Computed values

formula  space group  functional  remark  result
Ir(111) on BaF₂(110)  -  r²SCAN+rVV10  this method failed a lab check: a work of adhesion's change between two substrates  work of interfacial separation per unit area 0.520 J/m2; work of adhesion W_ad (at most 2γ_metal) 0.522 J/m2; wetting angle 145 °
Fddd RuAl2(001) on F-43m InP(111)B  -  r²SCAN+rVV10  -  interface separation energy 2.14 J/m2; shortest interfacial contact distance 2.39 Å; interface dipole -0.892 eV
rhombohedral Ga₂Hf₅C₃  #166  DFT (r2SCAN)  -  B_0 161 GPa
Pm-3m LaPb3(110) on Fm-3m Co2MnSi(110), fit 2  -  r²SCAN+rVV10  -  interface separation energy 2.13 J/m2; shortest interfacial contact distance 2.62 Å; contact potential difference Φ(LaPb₃) − Φ(Co₂MnSi) -0.860 eV
MoSi2-type Al₂Fe  #139  DFT (r2SCAN)  -  ρ 4.82 g/cm^3; E_hull (compound itself excluded from the hull) -22 meV atom⁻¹; cohesive energy (E_coh) 4.22 eV atom⁻¹; N(E_F) 0.01 per eV per atom
hexagonal LaSeF(0001) with a cubic FeNi₃(111) overlayer  -  r²SCAN+rVV10  -  shortest interfacial contact distance 2.32 Å; interface dipole 0.491 eV
cubic MgS(100) covered by cubic Ag(100)  -  r²SCAN+rVV10 with HSE06 band edges  this method failed a lab check: a barrier's change between two metals on one substrate  φ_Bn 1.47 eV; φ_Bp 2.37 eV
TaN(110)–single-layer WSi₂N₄ interface  -  r²SCAN+rVV10  the sheet didn't stay whole  unrelaxed W_sep 1.43 J/m2; vertical separation d_z at the interface 2.51 Å; work function Φ of the contact 4.21 eV; ΔE_vac on adding the sheet -0.778 eV
V₃Os–a-Al₂O₃ interface  -  r²SCAN with HSE06 band edges  a learned potential made the glass; doubtful  φ_Bp 4.30 eV
Sb(0001) on MoN-terminated MoN(11−20)  -  r²SCAN+rVV10  -  work of interfacial separation per unit area 1.30 J/m2; work of adhesion W_ad (at most 2γ_metal) 0.601 J/m2; wetting angle 0 °; film–substrate separation 2.33 Å
HfMn on amorphous ZrO2  -  DFT (r2SCAN)  a learned potential made the glass; this method failed a lab check: effective work function on HfO₂  EWF 3.76 eV
Au(111) on polar orthorhombic hafnia-structured ZrO₂(110)  -  r²SCAN+rVV10  -  film–substrate separation 2.36 Å
rhombohedral RbSmSe₂(11-20) with a tetragonal ZrS(001) overlayer  -  r²SCAN+rVV10  this method failed a lab check: work of separation  interface separation energy 0.471 J/m2
cubic perovskite BaNbO3  Pm-3m  DFT (r2SCAN)  -  G-modulus 100 GPa; Young's modulus of elasticity 253 GPa
hexagonal Na₃As(10-10) covered by cubic Ag(111), lattice match 2  -  r²SCAN+rVV10 with HSE06 band edges  this method failed a lab check: a barrier's change between two metals on one substrate  φ_Bn -0.140 eV; φ_Bp 0.856 eV
cubic BeS(110)/hexagonal Na₃As(10-10), lattice match 2  -  r²SCAN+rVV10 with HSE06 band edges  -  valence band lineup (BeS measured from Na₃As) -2.64 eV; conduction band lineup (BeS measured from Na₃As) 0.725 eV